HSE06 run on m-HfO2(010) slab, thickness t = 10.3 Å (remark: doubtful: the cell's symmetry or starting geometry may have kept it from a lower structure) finished: electron affinity = 1.63 eV; vs measured: HfO2 (phase not stated): electron affinity = 2.5 eV